| crystal | system | method | atomic-sphere magnetic moment of the SiF group at t = 8.34 fs [Bohr magnetons] | atomic-sphere magnetic moment of the SiF group at t = 17.1 fs [Bohr magnetons] | atomic-sphere magnetic moment of the SiF group at t = 27.6 fs [Bohr magnetons] | atomic-sphere magnetic moment of the SiF group at t = 39.6 fs [Bohr magnetons] | atomic-sphere magnetic moment of the SiF group at t = 53.1 fs [Bohr magnetons] | atomic-sphere magnetic moment of the SiF group at t = 71.1 fs [Bohr magnetons] |
|---|---|---|---|---|---|---|---|---|
| F-modified H-Si(110) (originally one H on each top Si, 0.8 F/nm² in place of H) | recoil ejection of SiF from the surface, 10.1 eV of recoil energy imparted along the outward normal to the entire SiF moiety, attached via 3 Si–Si bonds with its Si lying 1.31 Å beneath the topmost atom, 1.25 nm² simulation cell, 0 K, single run | r2SCAN molecular dynamics | 0.00 | 0.00 | 0.00 | 0.15 | 0.08 | 0.09 |